Calculated properties

When rhombohedral VTiB$_{2}$C [R$\bar{3}$m, no. 166] is calculated with r2SCAN meta-GGA, the energy of formation is -0.87 eV/atom.
When orthorhombic Sc$_{2}$CaO$_{4}$ [Pnma, no. 62] is calculated with r2SCAN meta-GGA, the energy of formation is -3.70 eV/atom.
We ran r2SCAN meta-GGA on Pb8Zr6TaMoO24 [R3] and found that its energy of formation is -2.55 eV/atom.
When rhombohedral Al$_{6}$TlZr$_{6}$C$_{9}$Sb$_{2}$ [R$\bar{3}$m, no. 166] (spin-paired calculation) is calculated with r2SCAN+rVV10, the energy of formation is -0.62 eV/atom.